Relaxed structures from a DFT study of the reaction Sn-O + NH3 → Sn-NH2 + H-O of one molecule with one Sn-O bond in amorphous ZnSnO3

They can include metastable forms, forms that only their symmetry keeps from distorting, and reference structures, such as a clean host or a free molecule. Many lattices were held, and may come from another functional. Learned potentials proposed many of the starting structures, and made any amorphous part.

A cell of the film after the reaction (3 H, 1 N, 63 O, 21 Sn and 21 Zn atoms), relaxed in r2SCAN+rVV10:
109
Lattice="10.7481 0.1436 -0.1822 0.1465 10.5261 0.0499 -0.184 0.0464 11.1782" pbc="T T T"
Sn 0.131 2.967 0.038
Zn 8.846 5.398 0.197
O 1.566 6.452 0.543
Zn 5.891 4.748 0.604
Sn 4.966 8.172 0.611
O 4.615 6.238 0.704
O 5.937 9.988 0.729
O 0.29 1.117 0.848
Zn 7.894 8.816 0.937
O 9.398 3.702 1.08
Sn 3.037 5.143 1.088
O 3.634 1.222 1.247
Zn 5.682 1.457 1.418
O 1.655 3.649 1.427
O 9.132 7.087 1.374
O 9.15 10.263 1.546
Sn 0.28 7.654 1.581
O 4.502 3.747 1.81
O 7.273 4.933 2.01
O 1.253 9.314 2.031
O 4.039 8.488 2.418
Zn 2.995 10.16 2.373
Sn 10.64 0.475 2.537
O 6.732 8.065 2.522
Sn 2.88 2.52 2.611
O 6.848 2.109 2.798
Sn 8.425 3.387 2.864
O 3.277 5.654 3.103
Sn 7.898 6.505 3.114
O 1.752 1.056 3.329
O 9.843 2.086 3.449
O 0.814 6.878 3.373
O 9.418 5.197 3.492
Zn 4.918 4.534 3.581
O 4.537 0.313 3.711
Sn 5.562 9.047 3.816
Sn 2.799 7.323 4.061
O 10.429 9.83 4.134
O 3.805 2.997 4.282
Zn 6.009 1.516 4.402
O 6.308 5.639 4.364
H 5.737 6.423 4.648
O 2.535 9.185 4.603
O 8.535 7.613 4.655
Sn 0.22 5.503 4.858
O 4.781 7.573 4.92
O 6.947 10.049 4.92
O 1.032 3.704 5.018
N 7.963 3.611 5.063
Zn 3.202 0.396 5.232
Zn -0.005 2.037 5.39
H 8.154 2.652 5.393
H 8.763 4.166 5.385
Sn 8.917 9.549 5.359
O 1.928 6.305 5.607
Zn 2.818 3.844 5.774
Zn 1.103 9.497 5.823
O 8.99 0.965 5.991
O 5.793 2.351 6.042
O 1.468 0.876 6.147
O 9.935 5.715 6.426
O 4.349 4.921 6.471
Zn 8.345 6.83 6.469
O 10.466 8.722 6.54
Sn 6.406 4.153 6.598
Zn 4.624 6.863 6.829
O 4.523 10.52 6.834
Zn 6.424 9.973 6.998
O 6.685 6.139 7.147
O 8.021 8.84 7.094
O 3.2 8.095 7.284
O 10.528 2.719 7.375
Zn 1.612 7.003 7.395
Zn 4.799 1.813 7.627
O 2.987 2.804 7.582
Sn 8.804 1.651 7.865
O 8.059 3.593 7.858
Zn 9.863 4.566 7.991
Sn 1.452 1.599 8.079
O 6.927 0.925 8.193
O 1.907 5.286 8.389
O 5.495 3.565 8.451
Sn 9.617 8.65 8.463
Sn 3.813 9.493 8.52
Sn 3.752 4.597 8.612
O 10.057 10.61 8.748
O 5.786 8.981 8.807
O 1.969 10.273 8.756
O 4.686 6.39 8.904
O 8.615 6.988 8.959
O 0.659 7.619 8.964
Sn 6.614 6.818 9.228
O 4.283 0.821 9.404
Zn 7.083 3.265 9.681
O 9.08 2.153 9.947
Zn 0.899 5.941 9.892
Sn 6.166 0.193 9.97
O 1.396 2.301 9.967
O 10.198 4.821 9.967
Zn 1.515 8.963 10.215
O 8.045 9.706 10.227
O 7.028 5.089 10.348
O 3.396 8.775 10.462
Zn 3.259 2.061 10.629
O 3.498 4.071 10.556
Sn 9.451 0.284 10.78
O 10.512 8.941 10.818
O 6.387 1.957 10.92
O 6.542 7.603 11.068

A cell of the film with the gas or its products, at a minimum along the reaction's path (3 H, 1 N, 63 O, 21 Sn and 21 Zn atoms), relaxed in r2SCAN+rVV10:
109
Lattice="10.7481 0.1436 -0.1822 0.1465 10.5261 0.0499 -0.184 0.0464 11.1782" pbc="T T T"
O 6.426 1.919 0.01
N 9.629 6.413 0.183
H 9.604 5.418 0.506
O 1.77 6.469 0.547
H 8.742 6.835 0.461
Zn 6.542 5.703 0.595
O 4.707 6.243 0.606
Sn 4.919 8.219 0.611
O 0.286 1.156 0.71
O 9.482 3.788 0.849
O 5.962 9.962 0.78
Sn 3.234 5.086 1.139
O 3.455 1.098 1.218
Zn 7.824 9.039 1.23
O 1.719 3.66 1.292
O 8.8 0.18 1.402
Sn 0.158 7.546 1.541
Zn 5.54 1.349 1.734
O 4.463 3.527 1.889
O 1.066 9.291 1.914
O 7.297 5.048 2.118
O 9.056 7.834 2.218
O 3.933 8.423 2.34
Sn 10.519 0.485 2.428
Zn 2.83 10.065 2.473
Sn 2.808 2.472 2.57
Sn 8.559 3.477 2.553
O 6.548 7.922 2.63
O 6.893 2.394 3.005
O 3.356 5.504 3.117
O 1.565 1.089 3.271
O 0.882 6.777 3.269
O 9.767 2.141 3.408
Sn 7.823 6.514 3.436
O 4.666 0.345 3.475
Zn 5.439 3.894 3.584
O 9.347 5.081 3.624
Sn 5.462 9.051 3.864
Sn 2.897 7.237 3.95
O 10.423 9.943 4.136
O 3.694 2.692 4.343
O 2.655 9.177 4.411
O 6.675 5.053 4.622
Zn 7.075 1.449 4.712
Sn 0.254 5.549 4.771
O 1.097 3.767 4.917
O 4.79 7.495 4.855
O 7.007 9.943 4.9
O 8.616 7.499 4.956
Zn 3.468 0.799 5.119
Zn 0.184 2.056 5.179
Sn 9.001 9.466 5.407
O 1.988 6.335 5.547
Zn 2.901 3.987 5.575
Zn 1.264 9.54 5.64
O 5.978 2.547 5.842
O 8.722 1.026 5.851
O 1.603 0.882 6.019
Sn 6.37 4.371 6.543
O 4.314 4.981 6.459
O 10.259 5.862 6.452
O 10.643 8.852 6.559
Zn 4.557 6.94 6.713
Zn 8.543 6.689 6.758
O 4.607 10.592 6.766
Zn 6.497 9.997 7.028
O 6.662 6.332 7.137
O 10.595 2.639 7.153
O 3.152 8.189 7.202
O 8.146 9.01 7.193
Zn 1.488 7.154 7.268
Zn 4.936 1.881 7.454
O 3.013 2.821 7.468
O 8.151 3.792 7.473
Sn 8.717 1.815 7.713
Zn 0.164 4.36 7.806
Sn 1.513 1.545 7.946
O 6.865 1.048 8.199
O 1.869 5.303 8.312
O 5.486 3.588 8.351
Sn 3.717 4.61 8.483
Sn 9.724 8.778 8.516
Sn 3.814 9.536 8.457
O 9.846 0.267 8.598
O 1.964 10.278 8.748
O 4.605 6.43 8.829
O 8.611 7.071 8.834
O 5.787 9.005 8.778
O 0.716 7.643 8.993
Sn 6.535 7.011 9.101
O 4.3 0.837 9.358
Zn 8.5 4.325 9.382
O 10.435 4.698 9.59
O 1.476 2.339 9.81
O 9.056 2.353 9.771
Sn 6.144 0.316 10.024
Zn 1.062 6.014 9.952
O 6.93 5.122 10.052
Zn 5.751 3.529 10.293
H 9.44 6.514 10.333
Zn 1.523 9.023 10.307
O 7.97 9.802 10.251
O 3.417 8.835 10.414
O 3.708 3.976 10.466
Zn 3.209 1.939 10.632
Sn 9.361 0.45 10.664
O 10.409 9.091 10.675
Sn 0.085 3.051 11.093
O 6.584 7.616 11.069

A cell of the film with the gas or its products, at a minimum along the reaction's path (3 H, 1 N, 63 O, 21 Sn and 21 Zn atoms), relaxed in r2SCAN+rVV10:
109
Lattice="10.7481 0.1436 -0.1822 0.1465 10.5261 0.0499 -0.184 0.0464 11.1782" pbc="T T T"
O 6.394 1.921 0.012
N 10.14 6.382 0.051
H 9.843 5.487 0.473
O 2.046 6.602 0.503
Zn 6.729 5.772 0.589
Sn 4.895 8.183 0.564
O 0.249 1.181 0.737
O 4.849 6.206 0.668
O 9.447 3.804 0.832
O 5.925 9.95 0.757
Sn 3.307 5.088 1.103
O 3.409 1.104 1.218
Zn 7.787 9.044 1.164
O 1.698 3.714 1.258
H 8.93 6.991 1.362
O 8.957 10.631 1.448
Sn 0.374 7.556 1.456
Zn 5.49 1.367 1.723
O 4.446 3.483 1.889
O 1.107 9.329 1.907
O 9.071 7.682 2.042
O 7.249 5.032 2.163
O 3.971 8.418 2.33
Sn 10.511 0.485 2.426
Sn 8.547 3.473 2.541
Zn 2.862 10.078 2.474
Sn 2.743 2.502 2.551
O 6.633 7.936 2.671
O 6.884 2.385 3.014
O 3.369 5.48 3.108
O 0.893 6.789 3.25
O 1.546 1.097 3.284
O 9.746 2.13 3.405
O 4.644 0.354 3.461
Zn 5.364 3.788 3.634
Sn 7.627 6.401 3.61
O 9.267 5.07 3.681
Sn 5.461 9.064 3.833
Sn 2.92 7.208 3.951
O 10.387 9.871 4.076
O 3.642 2.705 4.334
O 2.663 9.15 4.397
Zn 7.067 1.457 4.725
O 6.56 5.001 4.673
Sn 0.212 5.58 4.748
O 4.835 7.479 4.826
O 1.065 3.793 4.877
O 8.626 7.485 4.92
O 6.99 9.947 4.896
Zn 3.443 0.814 5.105
Zn 0.177 2.076 5.169
Sn 8.984 9.47 5.396
O 1.971 6.323 5.536
Zn 2.861 4.002 5.582
Zn 1.255 9.52 5.609
O 8.701 1.018 5.845
O 5.92 2.543 5.834
O 1.584 0.871 5.996
O 10.249 5.863 6.44
O 4.28 4.983 6.488
O 10.624 8.861 6.525
Sn 6.324 4.338 6.607
Zn 4.588 6.933 6.694
O 4.597 10.595 6.736
Zn 8.553 6.698 6.774
Zn 6.498 10.012 7.011
O 10.577 2.629 7.108
O 6.665 6.318 7.124
O 3.178 8.164 7.17
O 8.134 8.988 7.173
Zn 1.538 7.102 7.298
Zn 4.885 1.877 7.466
O 2.962 2.838 7.466
O 8.116 3.773 7.466
Sn 8.707 1.812 7.714
Zn 0.211 4.35 7.748
Sn 1.48 1.528 7.933
O 6.847 1.05 8.178
O 5.438 3.579 8.378
O 1.835 5.328 8.389
Sn 3.827 9.534 8.409
Sn 3.675 4.634 8.513
Sn 9.732 8.787 8.487
O 9.857 0.274 8.564
O 5.794 9.012 8.749
O 1.97 10.249 8.677
O 4.616 6.435 8.845
O 8.597 7.097 8.851
O 0.709 7.644 8.959
Sn 6.539 7.03 9.086
O 4.292 0.843 9.33
Zn 8.499 4.341 9.372
O 10.408 4.546 9.46
O 1.454 2.262 9.82
O 9.002 2.312 9.781
Sn 6.135 0.329 10.012
O 6.934 5.131 10.033
Zn 0.785 6.038 10.054
Zn 1.552 9.008 10.223
O 7.968 9.819 10.225
Zn 5.744 3.561 10.324
O 3.441 8.858 10.367
O 3.704 3.971 10.481
Zn 3.198 1.915 10.622
H 9.241 6.795 10.59
O 10.457 9.136 10.639
Sn 9.368 0.444 10.653
Sn 0.064 3.05 11.078
O 6.617 7.656 11.052

A cell of the film after the reaction (3 H, 1 N, 63 O, 21 Sn and 21 Zn atoms), relaxed in r2SCAN+rVV10:
109
Lattice="10.7481 0.1436 -0.1822 0.1465 10.5261 0.0499 -0.184 0.0464 11.1782" pbc="T T T"
O 6.39 1.92 0.007
N 10.079 6.415 0.086
O 2.024 6.579 0.485
Sn 4.92 8.175 0.545
H 9.771 5.555 0.561
Zn 6.795 5.804 0.605
O 4.878 6.199 0.646
O 0.291 1.189 0.714
O 9.449 3.79 0.823
O 5.958 9.934 0.75
Sn 3.32 5.095 1.088
Zn 7.858 9.017 1.078
O 3.413 1.102 1.215
O 1.704 3.721 1.262
O 8.812 0.182 1.354
Sn 0.362 7.542 1.46
Zn 5.493 1.352 1.715
O 4.442 3.478 1.883
O 1.128 9.328 1.868
O 7.227 4.988 2.171
O 9.237 7.982 2.165
O 4.004 8.407 2.318
Sn 10.527 0.49 2.394
Sn 2.739 2.501 2.55
Sn 8.547 3.44 2.521
Zn 2.876 10.064 2.454
O 6.688 7.884 2.647
H 9.458 8.547 2.942
O 6.884 2.362 3.009
O 3.393 5.484 3.093
O 0.912 6.776 3.249
O 1.552 1.081 3.282
O 4.654 0.324 3.448
O 9.759 2.116 3.399
Zn 5.366 3.767 3.623
Sn 7.615 6.344 3.627
O 9.275 5.06 3.657
Sn 5.508 9.039 3.787
Sn 2.933 7.2 3.946
O 10.292 9.781 3.98
O 3.651 2.675 4.33
O 2.636 9.139 4.373
Zn 7.055 1.449 4.723
O 6.552 4.966 4.682
Sn 0.231 5.557 4.73
O 1.091 3.774 4.831
O 4.847 7.488 4.815
O 8.599 7.485 4.914
O 6.99 9.943 4.892
Zn 3.438 0.774 5.086
Zn 0.184 2.073 5.161
Sn 8.969 9.484 5.422
O 1.984 6.309 5.531
Zn 2.872 3.976 5.582
Zn 1.257 9.481 5.612
O 8.711 1.026 5.829
O 5.921 2.527 5.845
O 1.563 0.842 5.987
O 10.255 5.843 6.413
O 4.28 4.974 6.486
O 10.61 8.875 6.51
Sn 6.318 4.324 6.619
Zn 4.593 6.928 6.682
O 4.587 10.59 6.734
Zn 8.566 6.686 6.767
Zn 6.48 10.011 7.009
O 10.58 2.64 7.089
O 6.665 6.31 7.106
O 3.177 8.166 7.151
O 8.125 9.007 7.188
Zn 1.561 7.073 7.303
Zn 4.869 1.871 7.466
O 2.953 2.825 7.455
O 8.116 3.782 7.469
Sn 8.707 1.823 7.702
Zn 0.226 4.351 7.75
Sn 1.466 1.512 7.924
O 6.849 1.053 8.17
O 5.429 3.572 8.386
O 1.834 5.328 8.388
Sn 3.826 9.525 8.407
O 9.872 0.294 8.533
Sn 3.67 4.633 8.514
Sn 9.725 8.797 8.5
O 5.794 9.007 8.748
O 1.975 10.243 8.685
O 4.619 6.437 8.828
O 8.602 7.087 8.814
O 0.705 7.645 8.936
Sn 6.546 7.022 9.068
O 4.295 0.831 9.331
Zn 8.506 4.362 9.379
O 10.411 4.556 9.461
O 1.46 2.277 9.801
O 9.01 2.327 9.764
Sn 6.146 0.332 10.005
O 6.932 5.135 10.036
Zn 0.692 6.068 10.066
Zn 1.559 8.985 10.229
O 7.991 9.828 10.198
Zn 5.742 3.573 10.338
O 3.447 8.842 10.362
O 3.702 3.97 10.48
Sn 9.391 0.473 10.628
Zn 3.194 1.908 10.615
O 10.454 9.153 10.601
H 9.104 6.896 10.79
O 6.652 7.66 11.032
Sn 0.083 3.067 11.077

A cell of the film after the gas was taken out (63 O, 21 Sn and 21 Zn atoms), relaxed in r2SCAN+rVV10:
105
Lattice="10.7481 0.1436 -0.1822 0.1465 10.5261 0.0499 -0.184 0.0464 11.1782" pbc="T T T"
O 6.434 1.905 0.028
Zn 6.688 5.783 0.609
O 4.735 6.237 0.638
O 1.675 6.456 0.563
Sn 4.874 8.218 0.569
O 0.236 1.179 0.755
O 9.459 3.906 0.849
O 5.931 9.946 0.756
Sn 3.251 5.068 1.126
Zn 7.902 8.845 1.054
O 3.453 1.113 1.234
O 1.721 3.66 1.286
Sn 0.235 7.582 1.545
O 8.996 10.506 1.471
Zn 5.539 1.309 1.744
O 9.079 7.322 1.69
O 4.456 3.534 1.921
O 1.137 9.317 1.918
O 7.173 4.958 2.17
Sn 10.543 0.474 2.44
O 3.995 8.418 2.355
Sn 8.575 3.452 2.515
Zn 2.894 10.089 2.503
Sn 2.799 2.49 2.587
O 6.734 7.957 2.637
O 6.92 2.358 3.012
O 3.28 5.531 3.097
O 1.566 1.103 3.302
O 0.844 6.875 3.333
O 9.748 2.105 3.419
Sn 7.852 6.427 3.41
O 4.699 0.316 3.462
Zn 5.536 3.919 3.517
O 9.343 5.02 3.657
Sn 5.549 9.037 3.827
Sn 2.906 7.264 3.963
O 10.417 9.897 4.116
O 3.677 2.653 4.369
O 2.661 9.205 4.423
Zn 7.12 1.471 4.744
O 6.687 5.069 4.657
Sn 0.242 5.581 4.786
O 4.816 7.509 4.832
O 8.719 7.513 4.828
O 7.028 9.95 4.94
O 1.079 3.795 4.972
Zn 3.456 0.767 5.114
Zn 0.189 2.071 5.181
Sn 9.018 9.486 5.433
Zn 2.911 3.968 5.58
O 1.993 6.353 5.556
Zn 1.263 9.543 5.659
O 8.725 1.023 5.934
O 6.005 2.549 5.87
O 1.573 0.891 6.047
O 4.308 4.981 6.467
O 10.227 5.898 6.464
Sn 6.366 4.376 6.566
O 10.629 8.867 6.574
Zn 8.496 6.735 6.676
Zn 4.525 6.944 6.687
O 4.605 10.613 6.768
Zn 6.51 10.009 7.028
O 6.642 6.357 7.121
O 10.573 2.665 7.192
O 3.14 8.222 7.175
O 8.12 8.889 7.178
Zn 1.485 7.175 7.268
Zn 4.928 1.888 7.462
O 2.997 2.833 7.493
O 8.142 3.853 7.538
Sn 8.71 1.873 7.801
Zn 0.178 4.385 7.79
Sn 1.491 1.569 7.973
O 6.869 1.036 8.218
O 1.86 5.329 8.321
O 5.47 3.59 8.362
Sn 3.803 9.562 8.44
Sn 3.703 4.615 8.501
O 9.824 0.208 8.634
Sn 9.665 8.722 8.551
O 4.561 6.452 8.809
O 5.772 9.019 8.758
O 1.955 10.298 8.754
O 8.577 6.99 8.896
O 0.698 7.666 8.977
Sn 6.481 7.028 9.08
Zn 8.577 4.816 9.297
O 4.289 0.843 9.371
O 10.448 4.744 9.607
O 1.433 2.344 9.846
O 9.064 2.312 9.834
Zn 0.995 6.049 9.948
Sn 6.135 0.307 10.038
O 6.881 5.152 10.044
O 7.969 9.768 10.23
Zn 5.834 3.52 10.284
Zn 1.488 9.055 10.266
O 3.376 8.809 10.378
O 3.709 3.984 10.48
Zn 3.189 1.962 10.646
Sn 9.361 0.417 10.685
O 10.404 9.003 10.73
O 6.527 7.645 11.028
Sn 0.003 3.08 11.105

A cell of the film after the reaction (3 H, 1 N, 63 O, 21 Sn and 21 Zn atoms), relaxed in r2SCAN+rVV10:
109
Lattice="10.8357 0.1535 0.0463 0.1577 10.8303 0.1235 0.0515 0.1211 10.7823" pbc="T T T"
Zn 6.067 4.693 0.246
O 0.914 6.581 0.152
O 4.441 8.988 0.262
O 5.159 0.961 0.439
Sn 9.162 2.785 0.376
Sn 0.835 4.568 0.45
Sn 3.764 2.397 0.68
O 7.31 10.407 0.689
O 8.85 6.741 0.787
Zn 3.919 7.142 0.77
Zn 7.683 8.373 0.805
O 9.658 9.168 0.909
O 2.716 4.187 1.047
O 7.62 4.065 1.193
O 0.235 2.813 1.334
Zn 1.865 10.313 1.457
O 5.272 5.887 1.625
Sn 10.62 7.581 1.7
Sn 5.386 10.051 1.725
Sn 9.114 10.895 1.763
O 8.405 1.901 2.046
Zn 8.729 5.303 2.172
O 2.67 1.525 2.314
O 4.818 3.117 2.316
O 6.406 8.387 2.291
O 2.938 6.654 2.373
O 1.169 8.655 2.402
Zn 6.753 2.878 2.537
O 10.78 5.636 2.48
O 0.034 0.262 2.722
Sn 3.675 4.785 2.737
O 3.467 9.895 2.774
Sn 0.887 2.116 3.133
O 5.523 0.322 3.286
Sn 5.999 6.735 3.427
N 9.733 8.116 3.613
H 8.714 8.251 3.618
O 8.517 10.369 3.608
O 2.093 3.852 3.69
O 7.627 5.567 3.685
Sn 2.542 8.127 3.729
Sn 3.69 0.816 3.962
O 10.361 3.418 4.138
O 4.835 5.234 4.306
H 9.888 7.355 4.292
O 7.026 2.496 4.444
O 4.4 7.911 4.414
Zn 7.075 0.536 4.533
Sn 0.56 4.98 4.458
Sn 10.349 10.018 4.492
O 1.818 1.232 4.849
O 1.796 6.561 4.823
Zn 8.826 2.719 4.949
O 6.869 7.671 5.025
O 1.451 9.381 5.104
Zn 5.645 3.685 5.2
O 4.324 2.226 5.351
O 9.649 0.876 5.491
O 9.93 6.134 5.483
Zn 7.941 6.103 5.639
Sn 5.462 8.862 5.82
O 4.023 10.372 5.793
Zn 2.58 2.838 6.08
O 1.269 4.226 6.288
O 6.742 10.335 6.258
O 9.893 9.119 6.356
O 6.711 4.773 6.511
Zn 2.62 5.865 6.458
Sn 2.132 10.494 6.715
O 8.647 2.914 6.928
Zn 4.776 0.964 7.049
H 10.472 9.727 7.015
Sn 10.281 7.242 7.159
O 3.955 4.884 7.324
Zn 5.513 6.001 7.44
O 8.221 7.398 7.439
Sn 9.591 1.243 7.5
O 2.705 1.347 7.501
O 5.207 7.839 7.468
Zn 7.947 9.297 7.474
O 1.387 6.888 7.584
O 0.344 10.475 7.745
O 5.991 2.073 8.034
Zn 0.265 4.132 8.003
Sn 7.219 3.624 8.115
O 9.717 5.564 8.165
O 2.795 9.273 8.173
O 10.722 2.443 8.559
O 8.444 10.838 8.609
O 5.333 10.508 8.835
Zn 1.651 2.008 9.111
O 10.318 8.18 9.075
Zn 3.491 4.881 9.22
O 6.963 5.304 9.223
Sn 1.732 7.863 9.328
Zn 5.367 8.504 9.271
O 1.694 4.077 9.429
Sn 8.584 6.611 9.492
Sn 6.601 0.799 9.614
O 3.483 6.859 9.718
Zn 3.447 10.41 9.726
O 7.795 2.493 9.754
O 7.187 8.048 9.812
Zn 10.447 10.087 9.897
O 4.776 3.722 10.147
O 2.584 1.177 10.526
O 9.877 4.65 10.496
O 1.524 9.539 10.484
O 9.875 0.973 10.765

A cell of the film after the reaction (3 H, 1 N, 63 O, 21 Sn and 21 Zn atoms), relaxed in r2SCAN+rVV10:
109
Lattice="10.7481 0.1436 -0.1822 0.1465 10.5261 0.0499 -0.184 0.0464 11.1782" pbc="T T T"
O 6.645 7.526 -0.06
Sn 0.09 3.013 0.036
O 6.344 2.15 0.071
Zn 6.253 5.477 0.545
O 1.554 6.566 0.528
Sn 4.826 8.2 0.56
O 0.105 1.092 0.786
O 4.573 6.265 0.839
O 9.291 3.843 0.918
O 5.682 9.987 0.893
Zn 7.906 8.712 1.004
O 9.234 6.891 1.139
Sn 2.98 5.188 1.187
O 1.495 3.754 1.436
O 3.354 1.463 1.545
Sn 0.258 7.817 1.567
Zn 5.278 2.081 1.686
O 9.528 9.272 2.031
O 1.445 9.432 1.999
O 8.764 1.342 2.167
O 4.256 3.826 2.235
O 7.13 4.987 2.201
Sn 10.59 0.309 2.44
O 4.005 8.49 2.407
O 6.767 7.84 2.456
Zn 3.124 10.3 2.524
H 8.058 0.827 2.607
Sn 8.443 3.354 2.674
Sn 8.229 6.532 2.897
Sn 2.539 2.829 2.977
O 6.571 2.567 3.095
O 2.894 5.741 3.118
O 1.092 1.53 3.359
O 9.548 5.127 3.411
O 0.666 7.195 3.459
Zn 5.606 4.37 3.555
O 4.641 0.234 3.732
Sn 5.648 8.966 3.665
Sn 2.799 7.493 4.008
O 7.227 10.085 4.22
O 10.337 10.585 4.427
O 8.697 7.573 4.508
Zn 6.105 1.373 4.58
O 3.616 2.499 4.605
N 9.131 2.813 4.593
O 2.551 9.405 4.555
O 1.304 3.882 4.764
Sn 0.308 5.644 4.786
O 4.792 7.555 4.777
O 6.829 5.048 4.913
H 8.585 2.021 4.96
Zn 0.272 2.141 5.127
H 8.88 3.622 5.168
Sn 8.873 9.504 5.225
Zn 3.413 0.586 5.314
O 1.944 6.507 5.596
Zn 1.134 9.72 5.784
Zn 2.964 3.839 5.866
Zn 8.102 6.527 6.035
O 1.592 1.025 6.149
O 5.909 2.431 6.13
O 8.125 0.691 6.231
O 9.929 5.766 6.313
O 10.496 8.794 6.324
O 4.304 5 6.646
Zn 4.733 6.934 6.629
Sn 6.296 4.272 6.72
O 7.947 8.649 6.906
O 4.742 10.609 6.922
O 10.485 2.629 7.323
O 6.621 6.303 7.253
O 3.403 8.159 7.273
Zn 6.686 10.152 7.282
Zn 1.849 7.044 7.415
O 8.091 3.731 7.614
O 3.035 2.868 7.718
Sn 8.655 1.776 7.801
Zn 4.872 1.893 7.753
Zn 9.969 4.543 7.799
Sn 1.479 1.657 8.071
Sn 9.647 8.524 8.129
O 1.944 5.329 8.397
Sn 3.902 9.583 8.523
O 6.84 1.147 8.594
O 5.519 3.638 8.589
O 1.97 10.279 8.618
O 9.79 10.521 8.579
Sn 3.779 4.681 8.78
O 0.672 7.639 8.839
O 5.885 9.114 8.963
O 4.669 6.452 9.133
Sn 6.584 7.031 9.171
O 8.612 7.238 9.227
O 4.178 0.89 9.558
O 9.027 2.24 9.845
O 10.318 4.803 9.776
Zn 7.035 3.291 9.889
Zn 0.985 6.018 9.903
O 1.296 2.206 9.999
Zn 1.482 9.015 10.088
O 7.15 5.195 10.191
Sn 6.009 0.418 10.339
O 3.339 8.788 10.364
Sn 9.495 0.327 10.515
O 3.344 4.089 10.684
Zn 3.09 2.085 10.827
Zn 8.906 5.704 10.824
O 10.545 9.056 10.759
O 7.9 10.075 10.811

A cell of the film with the gas or its products, at a minimum along the reaction's path (3 H, 1 N, 63 O, 21 Sn and 21 Zn atoms), relaxed in r2SCAN+rVV10:
109
Lattice="10.8357 0.1535 0.0463 0.1577 10.8303 0.1235 0.0515 0.1211 10.7823" pbc="T T T"
Sn 0.759 4.409 0.331
Zn 5.973 5.047 0.271
Sn 9.009 2.72 0.357
O 5.174 0.977 0.46
O 4.391 9.091 0.488
O 1.472 8.823 0.559
O 7.344 10.272 0.632
O 9.103 6.704 0.743
Sn 3.783 2.443 0.765
Zn 3.619 7.355 0.94
Zn 7.78 8.165 0.97
O 7.567 4.145 1.128
O 2.593 4.153 1.086
O 9.608 9.083 1.094
O 0.063 2.801 1.35
Sn 0.117 7.47 1.512
Zn 1.819 10.562 1.474
O 4.927 6.015 1.748
Sn 5.598 10.042 1.73
Sn 9.172 10.845 1.881
O 8.178 1.799 1.965
Zn 8.746 5.365 2.163
O 2.588 1.582 2.346
O 4.738 3.234 2.39
O 2.455 6.779 2.389
O 6.524 8.386 2.432
Zn 6.69 3.04 2.527
O 10.681 5.772 2.562
O 10.82 0.442 2.817
Sn 3.457 4.875 2.779
O 2.864 9.908 3.039
Sn 0.767 2.185 3.186
O 5.306 0.212 3.301
O 0.309 8.349 3.354
O 7.442 5.495 3.544
Sn 5.849 6.758 3.473
O 1.912 3.904 3.721
O 8.544 10.178 3.671
Sn 2.308 8.146 3.925
Sn 3.463 0.698 3.998
O 10.187 3.51 4.111
O 4.359 8.095 4.15
Zn 6.986 0.432 4.427
O 6.928 2.408 4.393
O 4.632 5.277 4.351
Sn 0.389 5.11 4.485
Sn 10.32 9.966 4.694
O 1.641 1.257 4.876
Zn 8.72 2.668 4.938
O 1.845 6.457 4.978
Zn 5.51 3.669 5.062
O 6.635 7.394 5.242
O 4.197 2.202 5.282
Zn 7.967 5.915 5.405
O 9.629 0.897 5.495
O 1.354 9.328 5.486
O 9.83 6.275 5.556
Sn 5.257 8.741 5.891
O 3.869 10.4 5.912
Zn 2.43 2.771 6.014
O 9.476 8.988 6.222
O 6.519 10.322 6.152
O 1.091 4.124 6.295
O 6.675 4.669 6.373
H 2.58 7.824 6.411
Zn 2.382 5.546 6.679
Zn 4.823 0.928 6.843
N 3.533 7.871 6.777
O 8.595 2.861 6.91
Sn 2.029 10.578 6.939
H 3.804 6.924 7.094
Sn 10.18 7.449 7.321
Zn 7.745 9.313 7.36
Sn 9.573 1.221 7.5
O 2.674 1.445 7.548
O 4.063 5.193 7.472
Zn 5.821 6.091 7.466
H 3.455 8.425 7.647
O 1.294 6.862 7.707
O 5.845 7.984 7.693
O 0.32 10.594 7.935
O 5.841 1.96 8.048
Sn 7.074 3.488 7.994
Zn 10.92 4.258 8.061
O 9.679 5.651 8.15
O 8.351 7.725 8.226
O 2.65 9.52 8.608
O 8.394 10.827 8.604
O 10.6 2.459 8.67
O 6.908 5.141 9.048
O 5.439 10.313 8.972
Zn 1.587 1.992 9.12
O 10.594 8.427 9.214
Zn 3.522 4.968 9.312
O 1.712 4.035 9.356
Sn 1.701 7.89 9.466
Sn 6.602 0.742 9.623
Zn 5.436 8.279 9.557
O 7.717 2.438 9.695
Sn 8.494 6.306 9.659
O 3.537 7.017 9.803
Zn 10.06 10.117 9.839
Zn 3.729 10.572 9.877
O 4.767 3.825 10.272
O 9.777 4.536 10.383
O 6.75 7.17 10.523
O 2.537 1.163 10.598
O 9.838 0.902 10.823
O 0.988 6.464 10.82
